Calculated properties

According to SevenNet-0 (machine-learned potential), TiSn4S9Se (P3m1) (remark: doubtful: it includes the strain energy of another functional's geometry) has a formation energy of -0.52 eV per atom. At the GGA-PBEsol level, AuCu2Sn (No. 38) (remark: doubtful: it includes the strain energy of another functional's geometry) shows a formation energy of -0.01 eV per atom. At the GGA-PBEsol level, Y2ScInN4 (No. 160) shows a formation energy of -1.40 eV per atom. At the GGA-PBEsol level, In3N2P (No. 156) shows a formation energy of 0.06 eV per atom. According to GGA-PBE, cubic CaRuO3 (No. 221) has a formation energy of -1.70 eV per atom. According to SevenNet-l3i5 (machine-learned potential), CoNiAl (No. 107) (remark: doubtful: it relaxed to a cell whose proportions differ from the given one's by over 8%) has a formation energy of -0.37 eV per atom. At the PBE+U level, Li2Ag3FeF8 (No. 166) shows a formation energy of -2.17 eV per atom. At the r²SCAN level, GeSi2O6 (No. 21) (remark: doubtful: it includes the strain energy of another functional's geometry) shows a formation energy of -2.58 eV per atom.